Calculations on a surface Zr atom (bonded to 6 O, and to Cl of the adsorbate; 1.2 Å below the adsorbate-free surface's top heavy atom) beside the adsorbed product of the step O-H* + TaCl5 → O-TaCl4* + HCl on hydroxylated monoclinic ZrO2(-111), with 4.5 bridging OH per nm² (coverage 0.75 per nm²) with PBEsol ΔSCF on r2SCAN+rVV10 geometries (remark: its lab check passed, but had no case like this; the product may have lower forms; less sure for a transition metal in a compound) yield a binding energy offset of the zirconium 3d5/2 photoemission peak from the substrate's own peak of 0.27 eV.